Simulation summary

According to r2SCAN+rVV10, Cs$_{2}$SiTe$_{3}$ in C2/m has a heat of formation of -0.84 eV atom⁻¹.
At the r2SCAN meta-GGA level, Mg2Cd4Ge2Te3Se5 in P3m1 shows a G of 17 GPa and a Young's modulus E of 46 GPa.